Calculations on a free-standing 0.48 nm diameter [110] nanowire of Ag (#225) (3 atoms per unit cell) with PBEsol on rescaled r2SCAN geometries (remark: not checked against measurements) yield an excess energy over the bulk crystal (0 K) of 1.152 eV/atom and an excess energy per nominal surface area (0 K) of 1.31 J/m².
Calculations on an O atom (bonded to 1 In, 1 Ga and 1 Zn; 2.75 Å from the defect) at an O vacancy holding two H (charge +2; as one H on metal and a hydroxyl; the missing O was bonded to 1 In, 1 Ga and 2 Zn; nearest metals Ga at 1.9 Å, Zn at 2.0 Å, Zn at 2.2 Å, In at 3.1 Å and Ga at 3.5 Å) in amorphous In-Ga-Zn-O (In:Ga:Zn = 1:3:6) with DFT-r2SCAN (remark: not checked against measurements; a learned potential made the glass; without the cell's charged background, about 0.2 eV higher per unit of positive charge; with the core hole its sign may differ) yield an initial-state O 1s binding-energy shift (relative to its element's mean in the defect-free film) of 0.12 eV and an initial-state O 1s binding-energy shift (relative to the same atom without the defect) of 0.13 eV.
With B3LYP-D4/C-PCM, we obtain for the aqueous cleavage of the Si-C bond of Si(OH)3-CH=CH2 (a cluster model of a low-k film, as made or after a plasma) by HF2⁻ (plus 3 explicit H2O, etchant conc. 1 M, proceeding associatively) (remark: this method missed its lab check) a Gibbs energy rise at 25 °C (between the two points that set ωB97M-V's barrier) of 143.2 kJ/mol.
Calculations on interstitial H in amorphous In-Zn oxide (In:Zn = 5:1) (mean over samples, Fermi level at the conduction band minimum, against ½H2) with HSE06 (relaxed in HSE06) (remark: a learned potential made the glass; not checked against measurements) yield a formation energy at the most stable site (charge +1) of -1.59 eV and a formation energy at the most stable site (charge -1, counting only the hydride at -1) of 0.93 eV.
With B2GP-PLYP-D3(BJ)//ωB97X-D3(BJ), we obtain for the gas-phase ion-pair formation e⁻ + HfCl4(PMe3) → HfCl3(PMe3)⁺ + Cl⁻ + e⁻ (remark: not checked against measurements) a thermochemical threshold energy at 0 K of 7.08 eV.
With r2SCAN on r2SCAN+rVV10 geometries, we obtain for a surface Ru atom (bonded to 6 Al and 4 Ru, and to Mg of the adsorbate; level with the adsorbate-free surface's top heavy atom; one of 2 alike) beside reacted MgCp2 (split into C5H5Mg (on Al and Ru) and C5H5 (on Ru)) on clean (110)-oriented RuAl surface (surface coverage 1.00 nm⁻²) (remark: other products may be lower) a Bader charge of Ru (ground state) of -1.94 e and a Bader charge of Ru (with the core hole, counting its charge) of -1.73 e.
With r2SCAN+rVV10, we obtain for Sn-doped SrTiO₃ perovskite (1 Sn replacing Ti per 8 f.u.) (stress-free, space group R3) (remark: not checked against measurements) an effective coordination number of Ti of 5.8, a largest displacement of Ti from its ideal site of 0.09 Å, a mean bond length of Sn of 2.028 Å, a shortest bond of Sn of 2.023 Å, an effective coordination number of Sn of 6 and a largest displacement of Sn from its ideal site of 0.02 Å.
With LAK on r2SCAN geometries, we obtain for InP (F-43m) at a substitutional Be doping level of 6.1×10²⁰ cm⁻³ (In-site dopant fraction x = 3.12%) (periodic dopant array, charge state q = 0, cell fixed to the undoped r2SCAN+rVV10 lattice, no SOC) (remark: not checked against measurements) a Fermi level below the valence band edge (undoped host with as many holes in jellium) of 0.165 eV.
With r2SCAN on HSE06 geometries, we obtain for Mg on Al's site next to interstitial H in alpha-Al2O3 (R-3c) (charge -1, spin 1/2, about C3 symmetry, nucleus: O with 3 Al at 1.82 to 1.91 Å and 1 Mg at 1.99 Å, 2.1 Å from the atom with the most spin, mean of 3 alike) (remark: this charge is never the stable one) a net spin on the atom (in its Voronoi cell) of 0.045 electrons.
With DFT-HSE06, we obtain for wurtzite AlN with O on 6.25% of the anion sites and compensating vacancies on 2.08% of the cation sites (stress-free, Al47N45O3 cell) a static permittivity perpendicular to c (at fixed strain) of 7.52 and a static permittivity along c (at fixed strain) of 9.24.
Calculations on the reaction 6 MoOCl3(g) → Mo(s) + 4 MoOCl4(g) + MoO2Cl2(g) with ωB97M(2) with measured sublimation enthalpies (remark: the same calculation in ωB97M-V missed its lab check) yield a reaction enthalpy at 298 K of 0.04 eV.
With r2SCAN+rVV10, we obtain for a slab model of the orthorhombic Pca21 Hf₀.₅Zr₀.₅O₂ (011) surface (free-standing, 8 cation layers) (polar axis: c, ordering: alternate Hf and Zr planes, adsorbate loading per face: 3 HF per 37 Å²) (remark: not checked against measurements) a change from the bulk in the spacing between cation layers 1 and 2 (counted from the polarization's positive face) of -7.0 %, a change from the bulk in the spacing between cation layers 2 and 3 (counted from the polarization's positive face) of 2.5 %, a change from the bulk in the spacing between cation layers 3 and 4 (counted from the polarization's positive face) of 0.4 %, a change from the bulk in the spacing between cation layers 4 and 5 (counted from the polarization's positive face) of 1.9 %, a change from the bulk in the spacing between cation layers 5 and 6 (counted from the polarization's positive face) of -0.8 % and a change from the bulk in the spacing between cation layers 6 and 7 (counted from the polarization's positive face) of 0.8 %.
Calculations on gaseous SiH(NsBu2) (name: (di-sec-butylamido)hydridosilicon) with PBE0-D3(BJ)//ωB97X-D3(BJ) (remark: not checked against measurements; more diffuse functions might bind the anion more) yield an adiabatic electron affinity of 0.24 eV and an anion vertical detachment energy of 0.36 eV.
Calculations on a slab model of the orthorhombic Pca21 ZrO₂ (001) surface (free-standing, 2 cation layers) (polar c axis, 2 O replaced by 2 F apiece on each surface per 27 Å² cell, faces labeled by the as-cut polarization) with r2SCAN+rVV10 (remark: not checked against measurements; the film left that phase as it relaxed, and what it became depends on the search) yield an effective coordination number in cation layer 1 (counted from the polarization's positive face) of 6.9 and an effective coordination number in cation layer 2 (counted from the polarization's positive face) of 6.9.
With ωB97M(2)//PBE0-D3(BJ), we obtain for the gas-phase reaction MnCp(CO)2(CNMe) → MnCp(CO)(CNMe) + CO (CNMe: methyl isocyanide) (remark: this method missed its lab check; far from the other functionals) a bond dissociation enthalpy at 298 K of 301.7 kJ/mol.
With transition-state theory on RPBE//r2SCAN+rVV10, we obtain for the etch step *Ga + *OH + HF(g) + H2O(g) → *Ga-F + H2O(g) + H2O(g) (HF turning OH into H2O, with H2O as the proton's relay) on GaN(0001), with OH on three in four of the top Ga atoms and H2O on the rest (1.05 nm² cell) (remark: not checked against measurements; a barrierless path may exist; a lower path may exist; other bonds change too; the polar slab has an unscreened field; the products lie above the transition state; the surface is metastable, as it has a lower form) a log10 of the rate constant of crossing the barrier in s⁻¹ (from the adsorbed state, 25 °C) of 4.5, a log10 of the rate constant of crossing the barrier in s⁻¹ (from the adsorbed state, 250 °C) of 8.2 and a log10 of the rate constant of crossing the barrier in s⁻¹ (from the adsorbed state, 600 °C) of 10.2.
With r2SCAN+rVV10, we obtain for the reaction Si-C + HF → Si-F + H-C of one molecule with one Si-C bond in organosilicate glass (SiCOH) with CH2 as a quarter of its bridges (modelled as Si32C16O48H32) (at one 1.85 Å bond picked for a low transition state, with the attacked Si bonded to 2 O and 2 C, and the leaving C to 2 H and 2 Si at angles of 107°, 108° and 120° to the bond, with the molecule beside it, before it reacts) (remark: the glass is a bond-switching model) a Bader charge of the attacked Si of 3.04 e, a Bader charge of the leaving C of -1.45 e, a Bader charge of the molecule's F of -0.79 e and a Bader charge of the transferred H of 0.75 e.
Calculations on the (111) Si₂Ti surface (#70) (outer planes as cut: Si/Si/Si/Si at depths of 0.0/0.9/1.2/2.2 Å, axes: 4.8 × 8.3 × 8.5 Å) with r2SCAN+rVV10//rev-vdW-DF2 (remark: not checked against measurements) yield a surface energy (at mid-range chemical potentials) of 2.12 J/m2.
Calculations on an O atom (bonded to 1 Ga and 3 Zn; 2.62 Å from the defect) at an O vacancy (charge 0; the missing O was bonded to 1 Ga and 3 Zn; nearest metals Zn at 1.5 Å, Ga at 1.6 Å, Zn at 2.2 Å, Zn at 2.6 Å and Zn at 2.8 Å) in amorphous In-Ga-Zn-O (In:Ga:Zn = 1:1:4) with DFT-r2SCAN (remark: not checked against measurements; a learned potential made the glass; includes a lasting rearrangement of the glass; with the core hole its sign may differ) yield an initial-state O 1s binding-energy shift (relative to its element's mean in the defect-free film) of -0.09 eV and an initial-state O 1s binding-energy shift (relative to the same atom without the defect) of 0.34 eV.
With PBEsol (partly with r2SCAN force constants) + T-matrix and Boltzmann transport, we obtain for Na substituting for Ga in α-Ga₂O₃ (#167) (direction-averaged, q = -2, n_def = 1e20 cm⁻³, carrier-phonon scattering not included) (remark: the same calculation in r2SCAN missed its lab check on dopants that give free carriers; the defect's scattering is probably a little low) a lattice thermal conductivity at 200 K of 23.3 W/(m K), a lattice thermal conductivity at 400 K of 10.4 W/(m K) and a lattice thermal conductivity at 600 K of 6.84 W/(m K).
With DFT-r2SCAN, we obtain for an In atom (bonded to 5 O; 3.40 Å from the defect) at interstitial H (charge -1; as H on metal; nearest metals Zn at 1.7 Å, Ga at 1.8 Å, In at 2.6 Å, Ga at 3.2 Å and Zn at 3.2 Å) in amorphous In-Ga-Zn-O (In:Ga:Zn = 3:1:2) (remark: not checked against measurements; a learned potential made the glass; usually not the lowest form at this charge; without the cell's charged background, about 0.2 eV higher per unit of positive charge; with the core hole its sign may differ) an initial-state In 1s binding-energy shift (relative to its element's mean in the defect-free film) of -0.15 eV and an initial-state In 1s binding-energy shift (relative to the same atom without the defect) of -0.14 eV.
With BEEF-vdW + harmonic transition-state theory on rescaled rev-vdW-DF2 geometries and vibrations, we obtain for inward diffusion of H at the Rh(100) surface (1.7 H atoms/nm², from its most stable site up to 2.15 Å deep to that 2.15 to 4.3 Å deep, no tunneling) a log10 of the rate constant in s⁻¹ (200 °C) of 8.2, a log10 of the rate constant in s⁻¹ (300 °C) of 9.0 and a log10 of the rate constant in s⁻¹ (400 °C) of 9.5.
With scalar-relativistic LDA, we obtain for a neutral He atom interacting with a neutral Pb atom in vacuum (lowest state found, E(AB) − E(A) − E(B)) (remark: not checked against measurements) an interaction energy (0.35 Å apart) of 762.6 eV, an interaction energy (0.4 Å apart) of 540.6 eV, an interaction energy (0.45 Å apart) of 391.7 eV and an interaction energy (0.5 Å apart) of 289.8 eV.
Calculations on an O atom (bonded to 3 In and 1 Zn at 2.03 to 2.38 Å) in amorphous In-Zn oxide (In:Zn = 1:1) (defect-free, quenched sample 3) with DFT-r2SCAN (remark: such values missed their lab check; a learned potential made the glass) yield a quadrupole coupling C_Q of ¹⁷O of 2.22 MHz and a field-gradient asymmetry η of 0.82.
Calculations on an O atom (neighbours Ga at 1.80 Å (which has 4 O), Zn at 2.02 Å (4 O), Zn at 2.02 Å (5 O)) in amorphous Ga-Zn oxide (Ga:Zn = 1:2) (defect-free, quenched sample 2) with DFT-r2SCAN (remark: not checked against measurements; a learned potential made the glass) yield an initial-state O 1s binding-energy shift (relative to its element's mean in the defect-free film) of -0.04 eV.
Calculations on the reaction Al(CH3CH(CH2)CH3)2(acac)* → Al(CH3CH(CH2)CH3)2* + acac* on Al-terminated θ-CuAl2(001) (acac: acetylacetonate) with harmonic transition-state theory on optB88-vdW//rev-vdW-DF2 (remark: the same calculation in rev-vdW-DF2 missed its lab check on barriers; the surface itself rearranges; DFT didn't follow the whole path) yield a log10 of the backward rate constant in s⁻¹ (300 °C, per site at unit coverages) of 1.5.
Calculations on an Au interstitial defect in cubic O₃Y₂ (#206) with DFT-HSE06 yield a distance from the Au atom to its nearest neighbour, O (charge +5) of 2.01 Å, a distance from the Au atom to its nearest neighbour, O (charge +4) of 2.03 Å, a distance from the Au atom to its nearest neighbour, O (charge +3) of 2.02 Å and a distance from the Au atom to its nearest neighbour, O (charge +1) of 2.00 Å.
Calculations on an F atom (bonded to Mo; one of 4 alike) of intact adsorbed MoF6 on bare amorphous InGaZnO4 (coverage 0.86 per nm²) with r2SCAN on r2SCAN+rVV10 geometries (remark: one small patch, and a learned potential made the glass; partly dissociated, with a bond stretched by over 18%; a bond of the surface opens) yield a Bader charge of F (ground state) of -0.55 e and a range of the initial-state F 1s shifts over the like atoms (highest less lowest) of 0.36 eV.
With DFT-PBEsol, we obtain for the W vacancy at the 1/2⟨111⟩ edge dislocation in W (#229) (b = 1/2⟨111⟩, ξ ∥ ⟨112⟩, (110) glide plane, defect repeated periodically every 7.7 Å along the line) a distance of its best site from the core's centre of 0.9 Å and an excess Voronoi volume of its best site in the clean core of -2.8 %.
With optB86b-vdW on r2SCAN geometries, we obtain for vacancy-mediated migration of W in CoSi₂ (#225) (substitutional on the Co site, paired with V_Co) (remark: not checked against measurements) a solute-vacancy binding energy (positive if they attract) of 0.85 eV.
With DD-r2SCAN, we obtain for Sn substituting for Hf in monoclinic HfO₂ (most stable geometry for each charge state) (remark: not checked against measurements) a lowest principal value of the elastic dipole (positive if it expands the crystal) (charge 0) of -3.0 eV, a middle principal value of the elastic dipole (positive if it expands the crystal) (charge 0) of -0.5 eV and a highest principal value of the elastic dipole (positive if it expands the crystal) (charge 0) of 2.0 eV.
With a collision-limit estimate on r2SCAN-D4//PBE0-D3(BJ), we obtain for the gas-phase reaction [GaMe2Br]2 → 2 GaMe2Br (remark: not checked against measurements) a log10 of an upper bound on the high-pressure rate constant in s⁻¹ (200 °C) of 7.8, a log10 of an upper bound on the high-pressure rate constant in s⁻¹ (300 °C) of 9.7 and a log10 of an upper bound on the high-pressure rate constant in s⁻¹ (400 °C) of 11.0.